harmonic transition-state theory on optB88-vdW//rev-vdW-DF2 predicts that the reaction Al(N(CH3)2)2(Cp)* → Al(N(CH3)2)2* + (Cp)* on Al/Cu-terminated η2-CuAl(001) (axes b < c < a) (remark: the same calculation in rev-vdW-DF2 missed its lab check on barriers; the barrier may be too low, as DFT didn't follow the whole path) has a lg(k_rev/s⁻¹) at 300 °C, site-normalised, unit coverages of 3.2 and a common logarithm of the reaction probability per molecule striking the surface from the gas at 300 °C of 0.0.

DD-r2SCAN gives magnesium incorporated on the aluminum sublattice paired with a missing oxygen atom (MgAl–VO) in α-alumina (R-3c) (spin-polarized, total moment 0 μB at charge state +1 and 1 μB at charge state 0) a configuration-coordinate difference ΔQ between the q = +1 and q = 0 equilibrium geometries of 1.81 amu^½ Å and a maximum atomic displacement between charge states +1 and 0 of 0.20 angstrom.

RPBE//r2SCAN+rVV10 gives the reaction 1/2 Cl2(g) → Cl(surface) on initially unpassivated gold (111) surface with chlorine adsorbed to an areal density of 4.6 atoms/nm² (surface unit cell of 0.87 nm²) (remark: r2SCAN+rVV10 missed its lab check) an integral reaction energy at this coverage, averaged from zero coverage of -0.51 eV and an average reaction energy from 3.4 per nm² to this coverage of -0.48 eV.

DFT-r2SCAN gives S at a vacancy trap site in platinum (Fm-3m) (S coordination: 8 Pt, incl. E_f(vacancy), S source: S2 gas) (remark: not checked against measurements; run without spin, though r2SCAN would give the crystal moments) a solution energy without ZPE correction of 0.52 eV and a solution energy E_sol including zero-point energy of 0.54 eV.

rev-vdW-DF2 gives MoO2Br2 adsorbed on Mo(321) with a precoverage of 12.6 NH nm⁻² (1.11 nm² surface supercell) (remark: this method missed its lab check on clean surfaces; it may split as it lands; a ligand has nearly left the adsorbed molecule; an adsorbed state may be short-lived) a shift in adsorption energy vs. the clean surface (positive if weaker) of 2.83 eV.

PBEsol on HSE06 geometries gives copper incorporated on the zinc sublattice paired with a missing oxygen atom (CuZn–VO) in B4 zinc oxide (charge 0, spin 1/2, about Cs symmetry, nucleus: Zn with 4 O at 1.96 to 2.00 Å, 3.19 Å from the atom with the most spin) (remark: this charge is never the stable one; not a gapped ground state in this method) a ⁶⁷Zn quadrupolar coupling constant C_Q of 3.31 MHz and a ∫(ρ↑ − ρ↓) dV over the atom's Voronoi cell of 0.005 electrons.

PBEsol on rescaled r2SCAN geometries predicts that an unsupported (0001) film with a thickness of 2.9 nm, made of rhenium (P63/mmc) (number of atomic layers: 13, T: 300 K, transport axis: [11-20]) (remark: not checked against measurements; a lower magnetic state may have been missed) has a ballistic conductance per unit width for a Fermi level shift of -0.2 eV of 47.7 G₀/nm, a ballistic conductance per unit width for a Fermi level shift of -0.1 eV of 44.7 G₀/nm, a ballistic conductance per unit width for a Fermi level shift of +0.1 eV of 39.8 G₀/nm and a ballistic conductance per unit width for a Fermi level shift of +0.2 eV of 38.9 G₀/nm.

DFT-r2SCAN gives an O atom (bonded to 1 In, 1 Ga and 1 Zn; 3.95 Å from the defect) at interstitial H (charge +1; as a hydroxyl; nearest metals Ga at 2.3 Å, In at 2.6 Å, In at 2.8 Å, Ga at 3.1 Å and In at 3.2 Å) in amorphous oxide with a metal composition of In:Ga:Zn = 2:1:1 (remark: such values missed their lab check; a learned potential made the glass; includes a lasting rearrangement of the glass) a ¹⁷O C_Q of 5.89 MHz and a η (EFG) of 0.07.

LAK on r2SCAN geometries predicts that an O atom (neighbours Ga at 1.88 Å (which has 3 O), In at 2.07 Å (5 O), In at 2.10 Å (6 O); 2.94 Å from the defect) at an O vacancy (charge 0; the missing O was bonded to 2 In, 1 Ga and 1 Zn; nearest metals Ga at 1.4 Å, In at 2.0 Å, In at 2.2 Å, Zn at 2.6 Å and Ga at 3.2 Å) in amorphous oxide with a metal composition of In:Ga:Zn = 3:1:1 (remark: such values missed their lab check; a learned potential made the glass; it may ionize in a larger cell) has a ¹⁷O C_Q of 4.52 MHz and a η (EFG) of 0.18.

DFT-r2SCAN predicts that an O atom (bonded to 3 In; 3.40 Å from the defect) at an O vacancy (charge +2; the missing O was bonded to 3 In; nearest metals In at 2.0 Å, In at 2.1 Å, In at 2.2 Å, In at 3.4 Å and In at 3.6 Å) in a-In2O3 (remark: not checked against measurements; a learned potential made the glass; without the cell's charged background, about 0.2 eV higher per unit of positive charge; with the core hole its sign may differ) has an initial-state chemical shift of the O 1s binding energy from its mean in the defect-free film of 0.12 eV and an initial-state contribution to the O 1s binding energy shift, referenced to the same atom with no defect present of 0.13 eV.

r2SCAN+rVV10 gives a surface N atom (bonded to 2 H and 3 Ti; donating 2 H bonds to N; 0.2 Å above the adsorbate-free surface's top heavy atom) beside intact adsorbed CO on TiN(111), with a full layer of NH in the places of the next N (coverage 1.08 per nm²) (remark: an idealized termination; a bond of the surface opens) a length of the N–H bond of 1.02 angstrom, a minimum N–Ti bond length of 2.12 angstrom, a longest N-Ti bond distance of 2.28 angstrom and a d_min(H···N) as H-bond donor of 2.30 angstrom.

r2SCAN+rVV10//rev-vdW-DF2 predicts that H adatom on Al-terminated RuAl(100) at an H precoverage of 14.9 nm⁻² (1.07 nm² surface supercell) (remark: the same calculation in rev-vdW-DF2 missed its lab check on clean surfaces) has an energy of formation from H2(g) of -0.49 eV and a shift in adsorption energy vs. the clean surface (positive if weaker) of -0.39 eV.

DFT-r2SCAN predicts that an In atom (neighbours O at 2.02, 2.10, 2.11, 2.12 and 2.33 Å; nearest metal In at 3.09 Å; 4.46 Å from the defect) at an O vacancy (charge +1; the missing O was bonded to 3 In; nearest metals In at 2.2 Å, In at 2.3 Å, In at 2.8 Å, Zn at 3.6 Å and In at 3.7 Å) in amorphous oxide with a metal composition of In:Ga:Zn = 10:1:1 (remark: not checked against measurements; a learned potential made the glass; it may ionize in a larger cell; this method's Ga and In couplings were 30 to 70% too small in two measured radicals; the isotropic part lacks core polarization; this form is never the stable one in HSE06) has a ¹¹⁵In Fermi contact hyperfine coupling of 88.1 MHz, a ¹¹⁵In HFCC (smallest-magnitude principal component) of 84.2 MHz, an intermediate-magnitude principal value of the ¹¹⁵In hyperfine tensor of 84.8 MHz and a largest-magnitude principal value of the ¹¹⁵In hyperfine tensor of 95.4 MHz.

optB88-vdW//rev-vdW-DF2 predicts that the reaction SiH3N(CH3)2* → N(CH3)2* + SiH3* on Ni-terminated δ-Ni2Si(100) (axes b < a < c) precovered with 2.9 PF3 per nm² (1.05 nm² surface supercell) (remark: the same calculation in rev-vdW-DF2 missed its lab check on clean surfaces' barriers) has an apparent activation barrier, referenced to the gas-phase reactant of -1.21 eV and a transition-state destabilisation relative to the clean surface, both energies referenced to the gas (positive = less stable) of 0.05 eV.

r2SCAN+rVV10 predicts that CoSi2(111) (Si/Co/Si trilayer termination) + 0.9 S/nm² (adsorbed on the bare surface) (surface unit cell of 1.10 nm²) has a mean net atomic charge (Bader) before modification, surface Si that gains 1 added S neighbors of 0.41 e, an avg. Bader partial charge, surface Si carrying 1 added S, after modification of 1.05 e, an average backbond length to Co before the modification for surface Si bound to 1 of the added S (intact backbonds only) of 2.264 angstrom and a mean d(Si–Co) of intact back bonds, post-modification, surface Si with 1 added S of 2.289 angstrom.

DFT-PBEsol gives the band of the bend of OH bonded to Si (mixed with the Si-O stretch of OH bonded to Si; motion of the slab's own bonds; the lower in wavenumber of 2 such; one mode per cell) at the reacting site before the step O-H* + O-MoO2Cl* → (O)2MoO2* + HCl (earlier: MoO2Cl2 binds at O-H and loses Cl as HCl) on (2×1)-reconstructed Si(100) surface with each dimer capped by one OH and one H and all OH on the same side of the row (1.2 nm² supercell) (remark: not checked against measurements; another conformer than in r2SCAN+rVV10; rough, from few k-points) an IR band intensity per simulation cell (sum over both field directions parallel to the surface) of 72 km/mol.

HSE06 on r2SCAN geometries gives an In atom (bonded to 6 O; 2.98 Å from the defect) at interstitial H (charge -1; as H on metal; nearest metals Zn at 1.8 Å, In at 2.0 Å, Zn at 2.8 Å, Zn at 3.0 Å and In at 3.0 Å) in amorphous In-Zn mixed oxide with a molar In-to-Zn ratio of 1:2 (remark: such values missed their lab check, which had only other elements; a learned potential made the glass; usually not the lowest form at this charge) a ¹¹⁵In C_Q of -107 MHz.

LAK on r2SCAN geometries predicts that an O atom (bonded to 1 Ga and 3 Zn; 2.65 Å from the defect) at an O vacancy (charge +2; the missing O was bonded to 1 In, 2 Ga and 1 Zn; nearest metals Zn at 2.2 Å, Ga at 2.3 Å, Ga at 2.4 Å, In at 2.5 Å and Zn at 3.4 Å) in amorphous oxide with a metal composition of In:Ga:Zn = 3:1:2 (remark: such values missed their lab check; a learned potential made the glass) has a ¹⁷O C_Q of -3.70 MHz.

PBEsol with a finer k-mesh on r2SCAN+rVV10 geometries predicts that a shorted capacitor of wurtzite Al0.67Sc0.33N (0001) on Pt(111) and under Hf-ended HfN(111) (8 cation planes thick, ordered alloy with zigzag chains of the rarer cation, fcc Pt and rock-salt HfN strained to fit the film, abrupt single-domain model) (remark: not checked against measurements) has a [E(P↑) − E(P↓)]/A of 2.09 J m-2.

r2SCAN on r2SCAN+rVV10 geometries predicts that a surface O atom (bonded to H and Hf, and to Zr of the adsorbate; accepting an H bond from O; 1.7 Å below the adsorbate-free surface's top heavy atom) beside the adsorbed product of the step O-H* + ZrCp(NMe2)3 → O-Zr(C5H5)(NMe2)2* + HNMe2 on amorphous HfO2 with 6.7 OH per nm² (coverage 0.84 per nm²) (remark: one small patch, and a learned potential made the glass; the product may have lower forms) has a Bader charge on O in the ground state of -1.33 e and an O Bader charge (core-hole state, incl. hole charge) of -0.86 e.

rev-vdW-DF2 gives an ordered monolayer of the alcohol C10H5F17O (R-OH → RO* + H*, R = 1H,1H,2H,2H-perfluorodecyl, H* on a surface anion) on pristine anatase TiO2(101) (2-molecule cell, 2.07 molecules/nm²) (remark: this kind of calculation missed its lab check; such changes were mostly too negative) a surface-dipole contribution to the work function change on coating (vacuum-level step, no band bending) of -0.74 eV.

PBEsol on r2SCAN geometries predicts that an extra Ge atom in amorphous TiSi (relaxed from the largest voids, mean over sites) (remark: the same calculation in r2SCAN missed its lab check; a learned potential made the glass; single hops understate the barrier to diffusion) has a lowest single-hop migration barrier of 1.21 eV and a solution energy at the transition state of the lowest-barrier hop (bulk Ge reference) of 1.58 eV.

DFT-HSE06 gives the O-substituted N dangling bond (three Ga back-bonds) near the Si3N4/polar Al0.25Ga0.75N interface (1.0 Å deep in Al0.25Ga0.75N, interface 2, N-face (000-1) Al0.25Ga0.75N/Si3N4) (remark: one site in one model; not checked against measurements) a passivation energy relative to molecular O2 and N2, E_F at Al0.25Ga0.75N mid-gap, negative when exothermic of -4.00 eV.

r2SCAN with a full core hole gives an O atom (neighbours In at 2.10 Å (which has 5 O), In at 2.14 Å (5 O), In at 2.18 Å (5 O); 2.86 Å from the defect) at an O vacancy (charge +2; the missing O was bonded to 4 In; nearest metals In at 2.2 Å, In at 2.4 Å, In at 2.7 Å, In at 2.7 Å and In at 3.3 Å) in amorphous In-Ga mixed oxide with a molar In-to-Ga ratio of 3:1 (broadening of 1 eV, energy axis shifted so the ZnO peak matches experiment) (remark: such values missed their lab check; a learned potential made the glass; includes a lasting rearrangement of the glass) an O K-edge absorption onset at a cross section of 0.25 Mb of 530.76 eV, an O K-edge XAS intensity-weighted average energy (IWAE, 528–548 eV) of 537.95 eV, an O K-edge NEXAFS peak position (1st of 3) of 532.2 eV, an E_peak (O K-edge XAS, 2nd of 3 peaks) of 537.4 eV and a photon energy at the 3rd of 3 O K-edge absorption maxima of 539.6 eV.

LAK on r2SCAN geometries gives an O atom (bonded to 1 In and 2 Ga at 1.83 to 2.10 Å) in amorphous oxide with a metal composition of In:Ga:Zn = 3:2:1 (pristine structure from quench run 4) (remark: such values missed their lab check; a learned potential made the glass) a ¹⁷O C_Q of 4.43 MHz.

HSE06-D3(BJ)//r2SCAN+rVV10 predicts that the reaction O-Mn(EtCp)* + NH3 → O-Mn(NH2)* + EtCpH (co-reactant's ligand exchange; following O-H* + Mn(EtCp)2 → O-Mn(EtCp)* + EtCpH; the grafted Mn is bonded to one O and one OH of the surface) on α-cristobalite SiO2(101) with 4.9 single silanols per nm² (1.63 nm² cell) (remark: r2SCAN+rVV10 missed its lab check on barriers; a lower path may exist; other bonds change too) has a reverse barrier from the adsorbed products of 1.46 eV.

DFT-r2SCAN predicts that P bound to the Mo vacancy in Mo3Al (Pm-3n) (P with 11 Mo and 1 Al neighbors, one Al leaving its site to form the antisite Al_Mo, incl. vacancy formation, μ_P from P2(g), μ_Mo from pure Mo) (remark: not checked against measurements) has a solution energy without ZPE correction of -0.10 eV and a solution energy E_sol including zero-point energy of -0.08 eV.

HSE06 on r2SCAN geometries gives the metal atom (of those within 4 Å) whose 1s level changes most at interstitial H (charge +1) in amorphous In-Zn mixed oxide with a molar In-to-Zn ratio of 5:1 (remark: such values missed their lab check, which had only other elements; a learned potential made the glass; some sites include a lasting rearrangement of the glass) an absolute value of C_Q(¹¹⁵In), averaged over 21 In-occupied sites of 224 MHz, an unsigned quadrupolar coupling C_Q of the ¹¹⁵In nucleus, lowest value among 21 sites where the species is In of 75 MHz, a max abs(C_Q) for ¹¹⁵In over 21 sites where that atom is In of 347 MHz, a spread (1 s.d.) in the absolute value of the nuclear quadrupole coupling constant C_Q of ¹¹⁵In among 21 sites where the atom is indium of 84 MHz, a site-averaged magnitude of C_Q for ¹¹⁵In coordinated to 4 O (3 sites) of 244 MHz and a site-averaged magnitude of C_Q for ¹¹⁵In coordinated to 5 O (11 sites) of 268 MHz.

LAK on r2SCAN geometries gives a Zn atom (bonded to 5 O at 1.97 to 2.13 Å) in amorphous Ga-Zn oxide (Ga:Zn = 2:1) (defect-free, quenched sample 7) (remark: such values missed their lab check; a learned potential made the glass) a ⁶⁷Zn quadrupolar coupling constant C_Q of 17.5 MHz.

r2SCAN+rVV10 on rescaled rev-vdW-DF2 geometries gives one Nb-for-Al substitution 2.3 Å deep in θ-CuAl2(001) with Al termination (remark: the same calculation in rev-vdW-DF2 missed its lab check on pure metals) a Nb-for-Al substitution energy vs. solid niobium and aluminum of 0.29 eV and a seg. energy (ref. like site at depth 4.7 Å, negative favors this site) of 0.18 eV.

ωB97X-D3(BJ) gives the TaF5 + PH3 → Ta(PH2)F4 + HF protolysis transition state in the gas phase (on the singlet surface) a H-F distance (forming bond) of 1.12 angstrom and a H–F Mayer bond order (forming bond) of 0.50.

DFT-r2SCAN predicts that N on C's site next to a vacancy of C in 4H-SiC (P63mc) (on the hexagonal site of C and the quasi-cubic site of C, net spin 1 μB at charge 0 and 0 μB at charge -1) (remark: such barriers missed their lab check, and real ones can be far lower) has a classical activation energy for electron capture at charge 0, from the CC diagram of 0.07 eV, a Marcus activation energy for electron capture by the defect in charge state 0 of 0.08 eV and a Marcus barrier for valence-band hole capture by the -1 charge state of 0.83 eV.